Simulation summary

r2SCAN gives cubic Ag₄Br₃I [Pm3̄m] a highest Γ-point phonon frequency of the simulation cell of 124.6 cm-1.
HSE06 gives tetragonal Ir₂ZrAs₂ [I4/mmm] a volume per atom of 17.0 Å³/atom.
HSE06 predicts that trigonal Be₂LiNaSb₂ [P3̄m1] (+3.6% uniaxial deformation along [112̄0]) has a calculated minimum direct band gap of 1.834 eV, a strain-induced change in total energy of 8.699 meV per atom and a stress along the uniaxial loading direction (positive for tension) of 3.733 GPa.
HSE06 gives tetragonal SnZn₂Mg₃ [P4/mmm] a volume per atom of 20.0 Å³/atom.